First-principles data

Q: What does revTPSS give for the Sc2Se3 (100) surface [P21/m, no. 11] (thickness t = 13.0 Å)?
A: The VBM depth below vacuum is 6.58 eV.

Q: What does optPBE-vdW give for the Ca3STe2 (10-10) surface [P63/mmc, no. 194] (thickness t = 7.3 Å) (remark: doubtful: the cells may differ in a second way, such as a distortion that only some of them made, so their differences needn't come from the stated change)?
A: The VBM depth below vacuum is 4.18 eV.